Calculated properties

scheelite-structured CaWO4(112)/Cu(111) interface by r²SCAN+rVV10 with HSE06 band edges → electron Schottky barrier 1.28 eV